Formula & Symmetry & Theory & Remark & D(E) averaged from about 0.2 eV below to about 0.2 eV above E$_F$ [states/eV per atom] \\
\hline
SrFe$_2$As$_2$ & I4/mmm & PBE & doubtful & 0.664 \\